Computed values

| formula | case | functional | remark | result |
|---|---|---|---|---|
| amorphous indium gallium zinc oxide with an atomic ratio of In:Ga:Zn = 2:1:2 | Ga atom (bonded to 4 O; to 5 O without the defect; 3.23 Å from the defect) at an O vacancy holding two H (charge 0; as two H on metals; the missing O was bonded to 1 In, 1 Ga and 2 Zn; nearest metals Zn at 2.0 Å, Zn at 2.0 Å, Ga at 2.5 Å, In at 2.8 Å and Zn at 3.1 Å) | r²SCAN | not checked against measurements; a learned potential made the glass; includes a lasting rearrangement of the glass; with the core hole its sign may differ | initial-state Ga 1s core-level binding energy shift relative to the Ga average in the defect-free film 0.42 eV; Ga 1s BE shift (initial state only, same atom, defective minus pristine) 0.17 eV |
| the gas-phase dissociative ionization e⁻ + TaCl3(NMe2) → TaCl3⁺ + NMe2 + 2 e⁻ | - | r2SCAN-D4//ωB97X-D3(BJ) | not checked against measurements | thermochemical onset at 0 K 11.16 eV |
| amorphous In-Ga mixed oxide with a molar In-to-Ga ratio of 1:1 | In atom (bonded to 6 O at 2.11 to 2.44 Å), quenched structure 4, no defects | r²SCAN | such values missed their lab check, which had only other elements; a learned potential made the glass | ¹¹⁵In quadrupolar coupling constant C_Q 211 MHz; asymmetry parameter η of the electric field gradient tensor 0.56 |
| clean β-Si3N4(0001) slab | S atom (in C2H5S; bonded to C, and to N and Si of the surface) of reacted EtSH (split into C2H5S (on N and Si) and H (on Si)), adsorbate coverage of 0.67 per nm² | r2SCAN ΔSCF on r2SCAN+rVV10 geometries | not checked against measurements; the surface is metastable, as it has a lower form; other products may be lower | S 2p3/2 core-level shift (CLS) referenced to S bonded to H and C in gas-phase C2H5SH 1.37 eV; initial-state part of the S 2p3/2 shift (relative to S bonded to H and C in gaseous EtSH) 3.41 eV; final-state (screening) part of the S 2p3/2 shift (relative to S bonded to H and C in gaseous EtSH) -2.04 eV |
| amorphous InGaZnO4 cooled from the melt at 3 K/ps | In atom (neighbours O at 2.15, 2.16, 2.19, 2.19, 2.26 and 2.35 Å; nearest metal In at 3.30 Å; 4.85 Å from the defect) at an O vacancy (charge +1; the missing O was bonded to 1 In, 1 Ga and 2 Zn; nearest metals In at 1.7 Å, Ga at 2.0 Å, Zn at 2.3 Å, Zn at 2.6 Å and Ga at 3.5 Å) | LAK on r2SCAN geometries | not checked against measurements; a learned potential made the glass; the isotropic part lacks core polarization; this form is never the stable one in HSE06 | ¹¹⁵In Fermi contact hyperfine coupling 45.4 MHz; A_min(¹¹⁵In) (hyperfine principal value of smallest magnitude) 44.8 MHz; principal ¹¹⁵In hyperfine coupling constant of intermediate magnitude 45.1 MHz; principal value of A(¹¹⁵In) with the largest magnitude 46.4 MHz |
| 4H-SiC(0001) surface with each topmost Si atom terminated by one F atom | etch step (*C)3SiF + H(g) → Si-H-C, with the radical bridging the two atoms whose bond has parted (H• breaking the Si-C back bond, from the C side), lateral cell size: 0.98 nm² | rev-vdW-DF2//r2SCAN+rVV10 | not checked against measurements; on the hexagonally stacked one of this polytype's two terraces | product energy relative to the separated reactants 0.82 eV |
| Ce-doped m-Hf0.5Zr0.5O2 (P21/c), 12.5 cat% Ce | film constrained in plane to the (111) net of the polar phase, biaxially strained by +2%, own lowest-energy orientation, alloy modeled by one Hf14Zr14Ce4O64 SQS | LDA | not checked against measurements | orientationally averaged static dielectric constant, clamped cell 21.8; static permittivity normal to the film at fixed strain, with its long axis at about 55° to the film's normal, its twofold axis at about 55° to the film's normal and the normal within its obtuse angle 22.5; orientationally averaged ε_∞ 5.64; lowest principal clamped static permittivity ε^S 19.3; middle principal static relative permittivity at fixed strain 22.4; largest principal low-frequency dielectric constant, clamped (fixed strain) 23.8 |
| Si–C cleavage reaction Si(OH)3–CH3 + 2 HF in water (cluster model of low-k OSG) | associative mechanism, 3 additional explicit waters, preformed etchant complex at 1 mol/L | ωB97M-V/SMD//B3LYP-D4 | this method missed its lab check | gas-phase electronic energy term in the Gibbs free energy barrier ΔG‡ at 25 °C 84.1 kJ/mol; implicit-solvent correction to the activation free energy at 25 °C 14.7 kJ/mol; contribution of the zero-point energy change to the free energy of activation at 25 °C 9.6 kJ/mol; thermal enthalpy contribution to ΔG‡ at 25 °C -4.9 kJ/mol; entropic barrier −TΔS‡ at 25 °C 64.1 kJ/mol |
| WO2(C2H5)Cl adsorbate on W(110) | - | rev-vdW-DF2 | some starts fell apart, so it may be short-lived | shortest adsorbate-surface W-W bond length 2.59 Å; minimum adsorbate–surface Cl–W distance 2.48 Å; minimum adsorbate–surface O–W distance 1.93 Å; length of the W–C bond in the adsorbed state 2.14 Å; intramolecular C–C bond length of the adsorbed species 1.54 Å; length of the W–Cl bond in the adsorbed state 2.60 Å |
| Si-terminated PtSi(011) with adsorbed cyclo[CCH2CCHCHCHCHCH] (axes b < a < c) | - | r2SCAN+rVV10//rev-vdW-DF2 | the same calculation in rev-vdW-DF2 missed its lab check | ΔE_form (ref. CH4(g) and H2(g)) 9.93 eV |
| wurtzite BeO with 41.7% Zn on the cation sublattice | stress-free, Be28Zn20O48 SQS supercell, one configuration, monodomain | LDA | not checked against measurements | stiffness tensor element c11 305 GPa; stiffness tensor element c12 136 GPa; stiffness tensor element c13 122 GPa; stiffness tensor element c33 348 GPa; stiffness tensor element c44 78 GPa |
| the reaction H2* → 2 H* on Al-terminated θ-CuAl2(001) precovered with 9.6 Cl per nm² | 1.46 nm² cell | harmonic transition-state theory on rev-vdW-DF2 | this method missed its lab check on clean surfaces' barriers; the surface itself rearranges; the layer has a lower arrangement that the search missed; the saddle has no imaginary mode on a rigid slab; may include a further rebuilding of the surface; DFT didn't follow the whole path | log10(k_f/s⁻¹) at 200 °C 0.4; log10(k_f/s⁻¹) at 300 °C 2.1; log10(k_f/s⁻¹) at 400 °C 3.3; log10(k_rev/s⁻¹) at 300 °C, per site at unit coverages 1.6 |